V_Si near the interface of coherently strained Si on Si$_{0.75}$Ge$_{0.25}$(001), 2.1 Å into the Si0.75Ge0.25 from interface 1, at a site bonded to 4 Si, Fermi level at the VBM of Si0.75Ge0.25, against Si | HSE06 hybrid DFT (remark: one site in one model; not checked against measurements) | defect formation energy in charge state -2 5.39 eV
wurtzite GaN (P63mc), B on Ga's site next to Fe on Ga's site, charge -1, spin 2, about C1 symmetry, nucleus: Ga with 4 N at 1.90 to 2.01 Å, 3.09 Å from the atom with the most spin | PBEsol on HSE06 geometries (remark: the isotropic part lacks core polarization) | isotropic hf interaction constant a of ⁶⁹Ga 10.6 MHz | b(⁶⁹Ga) (axial hf term, A∥ = a + 2b) 0.60 MHz
neutral aqueous hydrolysis of Si(NH$_{2}$)$_{3}$–N(CH$_{3}$)SiH$_{3}$ (a cluster mimicking SiCN) at the Si–N bond, 3 further explicit waters, in pure water, associative path | r2SCAN-D4/SMD//B3LYP-D4 (remark: this method missed its lab check) | relative free energy ΔG of the adduct INT3 at 25 °C with the separated reactants as reference -5.9 kJ/mol | ΔG(separated reactants → adduct Int4) at 25 °C 16.6 kJ/mol | ΔG of TS5 (Si–N cleavage) vs. separated reactants at 25 °C 22.0 kJ/mol
non-crystalline In-Ga oxide of metal composition In:Ga = 1:5, O vacancy holding one H (charge 0; as H on metal; the missing O was bonded to 4 Ga; nearest metals Ga at 1.9 Å, Ga at 2.1 Å, Ga at 2.5 Å, Ga at 2.5 Å and Ga at 2.6 Å) | HSE06 on r2SCAN geometries (remark: not checked against measurements; a learned potential made the glass; it may ionize in a larger cell; this form is never the stable one in HSE06) | second-moment width √M$_{2}$ of the full In, Ga and H ESR hyperfine envelope 106.0 mT | square root of the second central moment of the full EPR spectrum due to In, Ga and H hyperfine interactions without the nucleus contributing most 20.8 mT | spin participation ratio (as a fraction of a cell of about 180 atoms) 0.025
bare Ru(0001) surface, Zr atom (bonded to H, 3 N and C, and to 2 Ru of the surface) of intact adsorbed ZrCp(NMe2)3, coverage 0.99 per nm² | RPBE ΔSCF on r2SCAN+rVV10 geometries (remark: not checked against measurements; partly dissociated, with a bond stretched by over 18%; less sure for a transition metal in a compound) | core-level Zr 3d5/2 binding-energy shift (relative to Zr bonded to 3 N and 5 C in gaseous ZrCp(NMe2)3, after adding the adsorbate-free surface's work function) -0.56 eV
non-crystalline In-Zn oxide of metal composition In:Zn = 1:2, Zn atom (bonded to 4 O; to 5 O without the defect; 2.65 Å from the defect) at interstitial H (charge -1; as a hydroxyl; nearest metals Zn at 2.5 Å, Zn at 2.6 Å, Zn at 2.6 Å, In at 2.7 Å and In at 2.7 Å) | r2SCAN meta-GGA (remark: not checked against measurements; a learned potential made the glass; it may ionize in a larger cell; metals trap two of the electrons, and in HSE06 such forms are almost never as stable as charge +1; includes a lasting rearrangement of the glass; without the cell's charged background, about 0.2 eV higher per unit of positive charge; with the core hole its sign may differ) | initial-state ΔBE(Zn 1s) vs. the Zn mean in the defect-free film 0.47 eV | initial-state chemical shift of the Zn 1s XPS binding energy from the same atom's defect-free value 0.51 eV
bixbyite In$_{2}$O$_{3}$ (Ia-3, No. 206), $\mathrm{Te_{O}}$, net spin 0 μB at charge +2 and 1 μB at charge +1 | HSE06 hybrid DFT (remark: one charge is never the lowest (negative U); from an extrapolated curve; such barriers missed their lab check, and real ones can be far lower) | classical electron-capture energy barrier from the crossing of the configuration-coordinate curves, initial charge +2 0.15 eV | Marcus-theory energy barrier to electron capture, initial charge +2 0.15 eV
CH$_{2}$(a) → CH(a) + H(a) on the Rh(100) facet | harmonic transition-state theory on optB88-vdW//rev-vdW-DF2 (remark: the same calculation in rev-vdW-DF2 missed its lab check on barriers) | lg(k$_{fwd}$/s⁻¹) at 200 °C 12.9 | lg(k$_{fwd}$/s⁻¹) at 300 °C 12.9 | lg(k$_{fwd}$/s⁻¹) at 400 °C 12.9 | log10 of the reverse rate constant in s⁻¹ at 300 °C, per site at unit coverages 5.8